PBEsol run on RuCu₂Al₆ [P3̄m1], substitutional Mn on the Cu site, substitution level 1/8 finished: N(E) within ~0.4 eV of EF = 0.434 states/eV per atom, spin polarisation in the vicinity of the Fermi level = -1.65 %, net spin magnetic moment per cell = 2.238 μ_B, largest local spin magnetic moment μ_spin = 2.042 μ_B
PBE run on GeP3 [R-3m] finished: N(E) within ~0.4 eV of EF = 0.209 states/eV per atom
PBE run on HfNi₂Si₂ [I4/mmm], substitutional Ga on the Si site, substitution level 1/10 finished: N(E) within ~0.4 eV of EF = 0.556 states/eV per atom
r2SCAN run on LaSc [Pmma] finished: N(E) within ~0.4 eV of EF = 1.216 states/eV per atom, maximum zone-centre vibrational frequency of the computational cell = 171.5 cm⁻¹
r2SCAN run on Hf₂ZrCN₂ [Pm] finished: N(E) within ~0.4 eV of EF = 0.255 states/eV per atom, formation energy referenced to the P21/m phases of Hf₃CN₂ and Zr₃CN₂ = 0.700 meV per atom
PBE run on CoNiSi₄ [R3̄m], neutral antisite Ni on the Si sublattice (4-fold site), periodic cell with 24 atoms finished: N(E) within ~0.4 eV of EF = 0.384 states/eV per atom
PBE run on CoPtNiAl₃ [C2/m] finished: N(E) within ~0.4 eV of EF = 0.511 states/eV per atom, spin polarisation in the vicinity of the Fermi level = -7.00 %, largest local spin magnetic moment μ_spin = 0.451 μ_B
r2SCAN+rVV10 run on TiPtS₄ [P3̄m1] finished: N(E) within ~0.4 eV of EF = 0.145 states/eV per atom
r2SCAN run on TiAl3C3 [P63/mmc] finished: N(E) within ~0.4 eV of EF = 0.211 states/eV per atom
PBE run on SnSi₇ [P3m1] finished: N(E) within ~0.4 eV of EF = 0.081 states/eV per atom
r2SCAN run on Nb₂CN [Imm2] finished: N(E) within ~0.4 eV of EF = 0.488 states/eV per atom
PBE run on orthorhombic NiGe [Pnma], (010) surface, 3.5 Å film finished: N(E) within ~0.4 eV of EF = 0.682 states/eV per atom
LDA run on YCoGa₅ [P4/mmm] finished: N(E) within ~0.4 eV of EF = 0.347 states/eV per atom
r2SCAN+D3(BJ) run on Bi₃Se₄ [R3̄m] finished: N(E) within ~0.4 eV of EF = 0.326 states/eV per atom
r2SCAN run on SnGe₆Si [P3m1], substitutional Al on the Si site, substitution level 1/4 (remark: doubtful) finished: N(E) within ~0.4 eV of EF = 0.093 states/eV per atom
vdW-DF run on Mo3SnS8 [P-6m2] finished: N(E) within ~0.4 eV of EF = 0.085 states/eV per atom
PBEsol run on Ag₃Au₃Sn₂ [P6̄m2] (remark: doubtful) finished: N(E) within ~0.4 eV of EF = 0.272 states/eV per atom
PBEsol run on Mg₆SnAs [Amm2], neutral missing Mg atom (next to 10 Mg and 2 Sn), periodic cell with 32 atoms finished: N(E) within ~0.4 eV of EF = 0.368 states/eV per atom
PBE run on copper(II) sulfide (CuS) [Cmcm] finished: N(E) within ~0.4 eV of EF = 0.297 states/eV per atom
r2SCAN run on Nb₂CP [P6₃/mmc], substitutional As on the P site, substitution level 1/8 finished: N(E) within ~0.4 eV of EF = 0.331 states/eV per atom
PBEsol run on B2 AuZn finished: N(E) within ~0.4 eV of EF = 0.235 states/eV per atom
PBE run on TiNbGe₂ [Cmmm], substitutional Ta on the Ti site, with 25% tantalum finished: N(E) within ~0.4 eV of EF = 0.536 states/eV per atom
r2SCAN run on TaWSi₄ [P1̄] finished: N(E) within ~0.4 eV of EF = 0.226 states/eV per atom, Hill-averaged shear modulus GH = 179.8 GPa, modulus of elasticity (Hill average) = 420.1 GPa, Poisson's ratio (Hill) = 0.169, polycrystalline longitudinal elastic wave velocity vl = 6.899 km s⁻¹, polycrystalline transverse sound velocity = 4.356 km s⁻¹
PBE run on FeB-type hafnium monosilicide, substitutional Nb on the Hf site, with 6.25% niobium finished: N(E) within ~0.4 eV of EF = 0.299 states/eV per atom
PBE run on TaWMo₃P₅ [P3m1], neutral antisite Mo on the P sublattice (site 4 of 5), periodic cell with 30 atoms finished: N(E) within ~0.4 eV of EF = 0.401 states/eV per atom
LDA run on Ta₃NbC₄ [P6̄m2] (remark: doubtful) finished: N(E) within ~0.4 eV of EF = 0.394 states/eV per atom
vdW-DF-cx run on Hf3TaS3Se5 [Pm] (remark: doubtful) finished: N(E) within ~0.4 eV of EF = 0.255 states/eV per atom
PBEsol run on Zr3NbC4 [R-3m] finished: N(E) within ~0.4 eV of EF = 0.246 states/eV per atom
AM05 run on TaNbC2 [R-3m] finished: N(E) within ~0.4 eV of EF = 0.344 states/eV per atom
r2SCAN+rVV10+SOC run on Ru3Pt [Imm2] finished: N(E) within ~0.4 eV of EF = 1.049 states/eV per atom
PBE run on TiAlAs [Fdd2], Hf substituting for Ti, under +2.4% of biaxial strain in the (001) plane (on the ordered crystal's own axes), 1 in 8 finished: N(E) within ~0.4 eV of EF = 0.386 states/eV per atom
revPBE run on nickeline (NiAs) [P63/mmc], (11-20) surface, 7.3 Å film finished: N(E) within ~0.4 eV of EF = 0.637 states/eV per atom